orthorhombic magnesium aluminate [Pmn21, No. 31] | DD-r2SCANH | excess of the least direct gap over the band gap by DD-r2SCANH: 0.00 eV
hexagonal ScV2Re3C4 [P63/mmc, No. 194] | r2SCAN | energy of formation: -0.32 eV/atom
orthorhombic ZrPdB [Cmcm, No. 63] | r2SCAN | energy of formation: -0.91 eV/atom
tetragonal LaTiN2 [P4/nmm, No. 129], (001) face | PBEsol | surface energy: 1.43 J/m2
trigonal PdCrSe3 [P3, No. 143] | r2SCAN+rVV10 | volume: 20.3 Å³/atom
tetragonal NaPdZn [P4122, No. 91] | r2SCAN | energy of formation: -0.34 eV/atom
monoclinic Na4MgWO6 [C2/c, No. 15] | r2SCAN+rVV10 | net moment: 0.00 μB/atom
cubic Os2TiGe [Fm-3m, No. 225] | r2SCAN+rVV10 | net moment: 0.00 μB/atom
orthorhombic SrCdHf2O6 [Pmc21, No. 26] | HSE06 | calculated band gap: 4.56 eV
K2NaNi3O6 [P-1] | r2SCAN | largest atomic moment: 0.71 μB | magnetisation: 0.00 T | lead of parallel spins over the best other order: -21.8 meV per magnetic atom
monoclinic NiIn4C2 [P21/m, No. 11] | r2SCAN | density: 6.82 g/cm³ | energy above competing phases: 56 meV/atom | cohesive energy: 4.24 eV/atom | states at Fermi level: 0.29 per eV per atom
orthorhombic Cs2KCr3H12 [Pmna, No. 53] | r2SCAN | gain of a spin spiral over the lowest collinear order: 0.0 meV per magnetic atom | twist of the spin spiral: 0 ° per nm | angle from collinear of the spiral's nearest spins that turn: 0.00 °
ScIr5SnB3 [Pmc21] | r2SCAN | bulk modulus: 247 GPa
rhombohedral AcCoNi2 [R-3m, No. 166] | PBEsol | shear modulus: 29 GPa | Young's modulus: 80 GPa
tetragonal LaBiOS2 | HSE06 with spin-orbit coupling | excess of the least direct gap over the band gap by HSE06 with spin-orbit coupling: 0.00 eV | narrowing of HSE06's band gap by spin-orbit coupling: 0.57 eV
triclinic copper(II) arsenate [P-1, No. 2] | r2SCAN+U | density: 5.08 g/cm³ | energy above competing phases: -18 meV/atom; vs measured: Cu3(AsO4)2 (lammerite, P21/c): density = 5.18 g/cm³
MnBe2 [P63/mmc], double counting: fixed, bands: pbesol, kelvin: 600 | PBEsol+DMFT at 600 K with a fixed double counting, paramagnetic | paramagnet's gap by DMFT: 0.0 eV | mass enhancement by DMFT: 2.86 | electronic heat capacity coefficient γ by DMFT, per formula unit: 17.3 mJ/(mol K²) | paramagnet's largest lasting local moment along one axis by DMFT: 1.38 μB | largest instantaneous local moment along one axis by DMFT: 2.39 μB
orthorhombic WNiBe [Pnma, No. 62], (011) face, treated as non-magnetic | r2SCAN | work function: 4.99 eV
6H-silicon carbide, (11-20) face | r2SCAN | ionization energy: 5.59 eV; vs measured: SiC (cubic, F-43m): ionisation energy = 7 eV (photoemission threshold)
Sn2SiTe6 [P1] | r2SCAN+rVV10 | net moment: 0.00 μB/atom
GdFeO3-type lanthanum titanium trioxide | r2SCANh | largest atomic moment: 0.63 μB | magnetisation: 0.00 T | lead of parallel spins over the best other order: -11 meV per magnetic atom; vs measured: ordered moment = 0.46 μB (orthorhombic, for Ti); LaTiO3 (phase not stated): saturation moment per atom = 0.0014 μB (4.2 K, weak ferromagnet)
monoclinic In2SbTe2 [Cm, No. 8] | r2SCAN+rVV10 | volume: 35.5 Å³/atom
monoclinic Sc3S4 [C2/m, No. 12] | r2SCAN | density: 3.10 g/cm³ | energy above competing phases: -12 meV/atom | cohesive energy: 5.63 eV/atom | states at Fermi level: 0.30 per eV per atom
monoclinic CdAlSbSe [Cc, No. 9], light: sun, lifetime: 1, gap: HSE06, bands: semilocal | a photovoltaic cell's simulation (drift-diffusion, with HSE06's gap and AMSET on r2SCAN's bands) | cell efficiency in sunlight: 16.6 % | open-circuit voltage in sunlight: 0.84 V | short-circuit current per watt in sunlight: 251 mA/W | fill factor in sunlight: 79 %